Computed values

Task: estimate the r2SCAN+rVV10 result for the ligand transfer F* + NbCl5 → Cl* + NbFCl4, which hands Cl to a top Hf atom (originally bonded to 5 F and 3 O) on F-covered monoclinic HfO2(-111), 18.3 F atoms/nm² (lateral cell area of 1.31 nm²) (remark: the product has a lower form; the starting site has a lower form; the surface is metastable, as it has a lower form).
Answer: product-state length of the new Cl-Hf bond 2.52 Å

Task: estimate the r2SCAN+rVV10 result for the ligand transfer F* + SiCl4 → Cl* + SiFCl3, which hands Cl to a top Hf atom (originally bonded to 6 F) on a-HfOF2 (lateral cell area of 1.39 nm²) (remark: one site of one small amorphous model).
Answer: product-state length of the new Cl-Hf bond 2.45 Å